At the r2SCAN with semicore states level, an O atom (bonded to 2 In and 1 Ga at 1.85 to 2.14 Å) (the lower in coupling of 2 such) in amorphous InGaZnO4 (cooled at 270 K/ps) (defect-free, quenched sample 5) (remark: such values missed their lab check; a learned potential made the glass) shows a quadrupole coupling C_Q of ¹⁷O of 4.25 MHz.